Ca2CdGe (Fmmm), Hf substituting for Ca (14-fold site), 25% Hf / GGA-PBE (remark: doubtful: the average over energy may be far from the value at the Fermi level itself, and can even change the other way) / density of states N(E) averaged over approximately EF ± 0.4 eV: 0.473 states/eV per atom
GaP, (110) facet, 11.6 Å slab / GGA-PBE / γ_surf: 0.74 J/m^2; vs experiment: surface energy 1.9 J/m² (zinc-blende, (110) face)